{"compound": "metal-ferroelectric-metal stack of (001)-oriented P4mm PbZr0.5Ti0.5O3 and Ni(001) electrodes at zero bias", "system": "17 cation planes thick, ending in (Zr,Ti)O2, ordered alloy, fcc Ni strained to fit the film, abrupt single-domain model, planes counted from the interface that the polarization points away from", "method": "r2SCAN+rVV10", "remark": "not checked against measurements", "mean QTAIM charge of the cations in cation plane 13 [e]": 2.47, "mean QTAIM charge of the cations in cation plane 14 [e]": 1.40, "mean QTAIM charge of the cations in cation plane 15 [e]": 2.46, "mean QTAIM charge of the cations in cation plane 16 [e]": 1.36, "mean QTAIM charge of the cations in cation plane 17 [e]": 2.16}
{"compound": "a shorted capacitor of tetragonal (P4mm) PbTiO3 (001) between RuO2-ended SrRuO3(001) electrodes", "system": "17 cation planes thick, ending in PbO, cubic perovskite SrRuO3 strained to fit the film, abrupt single-domain model, with Ca in place of all the outermost cations at its top interface, polarized toward the top interface, planes counted from the interface that the polarization points away from", "method": "r2SCAN+rVV10", "remark": "not checked against measurements", "mean QTAIM charge of the cations in cation plane 13 [e]": 1.44, "mean QTAIM charge of the cations in cation plane 14 [e]": 2.31, "mean QTAIM charge of the cations in cation plane 15 [e]": 1.43, "mean QTAIM charge of the cations in cation plane 16 [e]": 2.29, "mean QTAIM charge of the cations in cation plane 17 [e]": 1.62}
{"compound": "short-circuited capacitor of tetragonal P4mm PbZr0.5Ti0.5O3(001) with Rh-terminated RhAl(001) electrodes", "system": "17 cation planes thick, ending in (Zr,Ti)O2, ordered alloy, CsCl-type RhAl strained to fit the film, abrupt single-domain model, planes counted from the interface that the polarization points away from", "method": "r2SCAN+rVV10", "remark": "not checked against measurements; the electrode is strained by up to 5.2%", "mean QTAIM charge of the cations in cation plane 13 [e]": 2.46, "mean QTAIM charge of the cations in cation plane 14 [e]": 1.40, "mean QTAIM charge of the cations in cation plane 15 [e]": 2.46, "mean QTAIM charge of the cations in cation plane 16 [e]": 1.40, "mean QTAIM charge of the cations in cation plane 17 [e]": 2.18}
{"compound": "metal-ferroelectric-metal stack of (001)-oriented P4mm PbTiO3 and Cu(001) electrodes at zero bias", "system": "thickness 17 cation planes, TiO2 ends, fcc Cu electrodes strained to the ferroelectric, ideal sharp monodomain model, plane numbering from the tail side of P", "method": "r2SCAN+rVV10", "remark": "not checked against measurements; the electrode is strained by up to 8.7%", "mean QTAIM charge of the cations in cation plane 13 [e]": 2.30, "mean QTAIM charge of the cations in cation plane 14 [e]": 1.43, "mean QTAIM charge of the cations in cation plane 15 [e]": 2.28, "mean QTAIM charge of the cations in cation plane 16 [e]": 1.42, "mean QTAIM charge of the cations in cation plane 17 [e]": 2.08}